Ag2AuVSe4 (silver gold vanadium selenide) (space group P-42m, no. 111) | rSCAN (remark: doubtful: the cell and its end members may not have kept one structure) | energy of mixing from Au3VSe4 and Ag3VSe4 in the P-43m structure -0.292 meV/atom